First-principles data

Formula & System & Method & Remark & Result \\
\hline
H-decorated V_Ga near the Si3N4/polar-face Al0.25Ga0.75N interface & 3.2 Å deep in Al0.25Ga0.75N, measured from interface 1, its cation face (0001) adjoining Si3N4 & HISS & one site in one model; a metastable level in HSE06; the defect moves or rebonds away from this site; includes a wider rearrangement of the stack; the same calculation in HSE06 missed its lab check & (+4/+3) charge transition level above the VBM of Al0.25Ga0.75N 1.24 eV; (+3/+2) charge transition level above the VBM of Al0.25Ga0.75N 1.02 eV \\
V_N near the SiO2/Al0.25Ga0.75N interface on the polar faces of Al0.25Ga0.75N & Al0.25Ga0.75N side of interface 2, the N-face (000-1) of Al0.25Ga0.75N facing SiO2, 5.8 Å in, 2 Al and 2 Ga neighbours & r2SCAN meta-GGA & one site in one model; a metastable level in HSE06; includes a wider rearrangement of the stack; not converged with the cell's size; an unsure charge correction; the same calculation in HSE06 missed its lab check & (+3/+2) charge transition level above the VBM of Al0.25Ga0.75N 0.33 eV \\
H interstitial defect near the Al2O3–Al0.25Ga0.75N(0001) interface & 5.0 Å into the Al0.25Ga0.75N from interface 2, the N face, (000-1), of Al0.25Ga0.75N against Al2O3, bonded to 1 N at charge +1, bonded to 1 Al + 2 Ga at charge -1 & r2SCAN meta-GGA & one site in one model; one charge is only metastable; the same calculation in HSE06 missed its lab check & (+1/0) charge transition level above the VBM of Al0.25Ga0.75N 3.21 eV \\